Simulation summary

crystal; symmetry; system; theory; result
LaH2I; P-3m1; sheet, 1 layer; HSE06+D3; "out-of-plane distance between the outermost atoms 7.875 Å; lattice parameter a 4.089 Å"
Y4AuGaO; P21/m; neutral Au vacancy, 28-atom cell, from the pure elements; DFT-r2SCAN; ΔEf 3.17 eV